Crystal	Space group	Case	Functional	Remark	Impurity–vacancy binding energy (positive if attractive) [eV]
AuAl2	Fm-3m	Fe diffusion via vacancies, replacing aluminum, with an aluminum-site vacancy as its partner	optB86b-vdW on r2SCAN geometries	not checked against measurements	0.25
Ta2C	P-3m1	Sn diffusion via vacancies, replacing tantalum, with a tantalum-site vacancy as its partner	RPBE on r2SCAN geometries	not checked against measurements	1.38
TaN	P-6m2	Li migration by the vacancy mechanism, on Ta's site, paired with a vacancy of Ta	r2SCAN	not checked against measurements; a structure wasn't relaxed in its final electronic state	0.74
IrAl	Pm-3m	Nb diffusion via vacancies, replacing iridium, with an iridium-site vacancy as its partner	PBEsol on r2SCAN geometries	not checked against measurements	-0.06
MoP	P-6m2	Os diffusion via vacancies, replacing phosphorus, with a phosphorus-site vacancy as its partner	RPBE on r2SCAN geometries	not checked against measurements; the host rearranges differently round the pair and the lone vacancy	0.90
Pd2Si	P-62m	Sb diffusion via vacancies, replacing palladium, with a palladium-site vacancy as its partner	optB86b-vdW on r2SCAN geometries	not checked against measurements; the host rearranges differently round the pair and the lone vacancy	0.45
RuSi	Pm-3m	Cu diffusion via vacancies, replacing silicon, with a silicon-site vacancy as its partner	optB86b-vdW on r2SCAN geometries	not checked against measurements; may not be converged with the cell's size	-0.23
Al3Sc	Pm-3m	Bi diffusion via vacancies, replacing aluminum, with an aluminum-site vacancy as its partner	r2SCAN	not checked against measurements	0.62
Nb4N3	I4/mmm	Re diffusion via vacancies, replacing niobium, with a niobium-site vacancy as its partner	r2SCAN	not checked against measurements	0.20
PtAl2	Fm-3m	Nb diffusion via vacancies, replacing aluminum, with an aluminum-site vacancy as its partner	RPBE on r2SCAN geometries	not checked against measurements	0.10
IrSi	Pnma	Cr diffusion via vacancies, Ir-site species + V_Ir pair, cell setting with b < a < c	RPBE on r2SCAN geometries	not checked against measurements	0.12
TiTaN2	I41/amd	Pd migration by the vacancy mechanism, an ordered alloy, on N's site, paired with a vacancy of N	PBEsol on r2SCAN geometries	not checked against measurements	0.64